Calculated properties

Q: What does LAK give for As_O (site 1 of 2) in tetragonal barium zirconium oxide in No. 140 (1 out of 18) (remark: doubtful)?
A: The total spin moment m_s of the cell is 1 μ_B and the largest local magnetic moment (spin contribution) is 0.376 μ_B.